With r²SCAN, we obtain for monoclinic AlSb (Cm) a formation energy of 0.2 eV/atom. In experiments on AlSb (F-43m), the formation enthalpy is -50.4 kJ/mol (298 K). With PET-OMAD-S (machine-learned potential), we obtain for MgCdZn4Te6 (P3m1) a formation energy of -0.5 eV/atom. Calculations on monoclinic KOsOBr4 (C2/m) with r2SCAN+D3(BJ) yield a formation energy of -1.1 eV/atom. Calculations on rhombohedral Pb2Sn2ZnS5 (R3m) with MACE-MPA-0 (machine-learned potential) (remark: doubtful: it relaxed to a cell whose proportions differ from the given one's by over 8%) yield a formation energy of -0.4 eV/atom. Calculations on hexagonal ordered Ti0.5Zr0.5N (P-6m2) with GGA-PBEsol yield a formation energy of -1.8 eV/atom. With HSE06, we obtain for tetragonal ZrInAl2 (P4/mmm) a formation energy of -0.4 eV/atom. With r²SCAN, we obtain for trigonal In3Al3P5Sb (P3m1) a formation energy of -0.4 eV/atom. With PET-OMAD-S+D3(BJ) (machine-learned potential), we obtain for Lu2GeBr2 (P-3m1) a formation energy of -1.5 eV/atom. Calculations on orthorhombic Zr2Ag2Tl3Sn (Fmmm) with r2SCAN+SOC (remark: doubtful: it includes the strain energy of another functional's geometry) yield a formation energy of -0.1 eV/atom. Calculations on LaOsAl4 (Pmma) with r²SCAN yield a formation energy of -0.6 eV/atom. Calculations on trigonal Nb2Re7 (P-3m1) with TM yield a formation energy of 0.1 eV/atom. Calculations on tetragonal Re8Ge (I4/mmm) with LDA (remark: doubtful: it includes the strain energy of another functional's geometry) yield a formation energy of 0.1 eV/atom. Calculations on tetragonal Cu2AuIn (P4/mmm) with RPA@r2SCAN yield a formation energy of -0.1 eV/atom. With GGA-PBEsol, we obtain for hexagonal CdSc2HfO6 (P-6m2) a formation energy of -2.8 eV/atom. Calculations on Sr3Sb2O8 (R-3m) with r²SCAN yield a formation energy of -2.4 eV/atom. Calculations on tetragonal AlTaNi2 (P4/mmm) with GGA-PBEsol yield a formation energy of -0.5 eV/atom. Calculations on trigonal TiNb3Pd12 (P-3m1) with HSE06 yield a formation energy of -0.5 eV/atom. Calculations on rhombohedral CsRb2Ag3BiSb (R3m) with GGA-PBEsol yield a formation energy of -0.3 eV/atom. Calculations on AlPO4 (Cmcm) with r²SCAN yield a formation energy of -2.9 eV/atom. In experiments on AlPO4 (phase not stated), the formation enthalpy is -1733 kJ/mol (298 K). With r²SCAN, we obtain for rhombohedral Ta2ZnC (R-3m) a formation energy of -0.4 eV/atom. Calculations on rhombohedral YCuSTe (R-3m) with rev-vdW-DF2 yield a formation energy of -1.2 eV/atom. With PET-OMat-S (machine-learned potential), we obtain for orthorhombic Sc4Sb3Se (Pmm2) a formation energy of -1.1 eV/atom. With r²SCAN, we obtain for orthorhombic Sr3NbN3 (Cmcm) a formation energy of -1.1 eV/atom. With MACE-MPA-0 (machine-learned potential), we obtain for CeYAg4In2 (P4/mmm) a formation energy of -0.3 eV/atom.